First-principles data

[r2SCAN meta-GGA] TiB2/3C-SiC (110): interfacial energy = 3.08 J/m2
[r2SCAN meta-GGA] YAs/GaN (0001): interfacial energy = 1.53 J/m2
[r2SCAN meta-GGA] Au5Sn on β-Ga2O3(-201): interfacial energy = 0.72 J/m2
[r2SCAN meta-GGA] ScB2 on 6H-SiC(000-1): interfacial energy = 0.77 J/m2
[r2SCAN meta-GGA] V3Sb/Ga2AsSb (001): interfacial energy = 0.84 J/m2
[r2SCAN meta-GGA] CoSi2 on Si(111), with segregated In: interfacial energy = 0.87 J/m2
[r2SCAN meta-GGA] HfGa3/AlGaN2 (000-1): interfacial energy = 0.46 J/m2
[r2SCAN meta-GGA] Cr3Ga on 3C-SiC(001): interfacial energy = 2.48 J/m2